First-principles data

r2SCAN+rVV10 gives an AgMg(110) coating on Ti2N(110) (anti-rutile type) a W_sep of 2.31 J/m2, an adhesion energy W_ad (capped at twice the metal's surface energy) of 2.18 J/m2, a Young's contact angle of 0 ° and an interface distance d_int of 1.69 Å.
r2SCAN predicts that amorphous SiO2/HfO2 with a mixed-oxide dipole layer (75% Sc, 25% Zr) (remark: a learned potential made the glass) has a V_t shift of -0.124 V, an increase in stack thickness of 2.23 Å and a relative energy per cation (crystalline oxide = 0) of 0.237 eV.
r2SCAN gives Sc8ZrN6 (space group R-3, rhombohedral) (remark: the crystal is unstable) a negative of the reaction energy with solid Cu of 1.96 eV per Cu atom.
r2SCAN+rVV10 with HSE06 band edges gives Pbca HfO2(001) on Pmc21 ScAlN2(010) [wurtzite (10-10)] a valence band offset ΔE_v (positive if lower in ScAlN2) of -2.63 eV and a conduction band offset ΔE_c (positive if lower in ScAlN2) of -0.830 eV.
r2SCAN+rVV10 predicts that the W(110) [Im-3m]/Pd16S7(110) [I-43m] interface has a W_sep of 4.28 J/m2, a shortest nearest-neighbour distance across the interface of 2.47 Å and a contact potential difference of 0.182 eV.
HSE06 predicts that Bi4Se3S3 (space group R3m) has a theoretical E_g (direct) of 0.92 eV.
r2SCAN+rVV10 predicts that the La2O3(0001) [P-3m1]/Bi2Te3(0001) [R-3m] interface has a W_sep of 0.288 J/m2, a shortest nearest-neighbour distance across the interface of 3.24 Å and a dipole-induced potential shift at the interface of -0.0169 eV.
r2SCAN+rVV10 predicts that the FeAl3Si2(001) [Pbcn]/Cu2CdGeSe4(001) [I-42m] interface (remark: this method failed a lab check: work of separation) has a W_sep of 1.72 J/m2.